DFT results

According to PBEsol+DMFT, TiHfSSe3 (P3m1, trigonal) has a largest long-lived d-shell local moment in the paramagnetic state of 0.063 Bohr magnetons, a maximum instantaneous local moment of a d shell of 1.453 Bohr magnetons and a mass enhancement m*/m of 1.082.